DFT results

When TaNbPb$_2$O$_6$ in #123 is calculated with WC, the density of states within about 0.2 eV of the Fermi level is 0.408 states/eV per atom. We ran optPBE-vdW on NbTiN$_2$ in #166 (with the lattice vectors of TiVN$_2$) and found that its density of states within about 0.2 eV of the Fermi level is 0.387 states/eV per atom and its mean Fermi velocity is 7.671 10⁵ m/s.